Computed values

rev-vdW-DF2 run on amorphous SiO2 surface carrying 4.1 × 10¹⁴ OH/cm², band of the N-C stretch of CH2 bonded to C and N (mixed with the N-C stretch of CH3 bonded to N; skeletal bend at Hf bonded to two N and two O; 2 modes per cell) at the reacting site after the step O-H* + O-Hf(NEtMe)3* → (O)2Hf(NEtMe)2* + HNEtMe (earlier: Hf(NEtMe)4 binds at O-H and loses NEtMe as HNEtMe), cell covering 1.5 square nanometres (remark: such values missed their lab check in r2SCAN+rVV10; one small patch, and a learned potential made the glass; the product may have lower forms) finished: intensity-weighted harmonic frequency ΣI_iω_i/ΣI_i = 1140 cm^-1
r²SCAN+rVV10 run on hydrogen-covered (100) face of Si0.5Ge0.5 (2×1 phase, one H bound to each dimer atom), band of the Si-H stretch of SiH bonded to three Ge (mixed with the Si-H stretch of SiH bonded to two Ge and Si; one mode per cell), cell covering 1.2 square nanometres (remark: one random arrangement of the alloy) finished: ω_harm = 2159 cm^-1, 0→1 transition wavenumber (Morse oscillator estimate) = 2078 cm^-1, harmonic wavenumber after deuteration (H → D) = 1554 cm^-1
r²SCAN+rVV10 run on bare silicon (001) surface with a 2×1 reconstruction, band of the wag of SiH2 bonded to C and Ge (mixed with the rock of CH3 bonded to Si; one mode per cell) at the reacting site after the step SiH3CH3(g) → SiH2CH3* + H* (at neighbouring atoms of two dimers in one row (bare Ge and bare Ge)), cell covering 2.4 square nanometres (remark: the product may have lower forms) finished: ω_harm = 667 cm^-1, harmonic wavenumber after deuteration (H → D) = 491 cm^-1
rev-vdW-DF2 run on AlN(10-10) slab with a single H adsorbed on every top-layer N and a single NH2 on every top-layer Al, band of the scissor of NH2 bonded to Al and Hf (one mode per cell) at the reacting site after the step N-H* + Hf(NEtMe)4 → N-Hf(NEtMe)3* + HNEtMe, cell covering 0.9 square nanometres (remark: the product may have lower forms) finished: ω_harm = 1540 cm^-1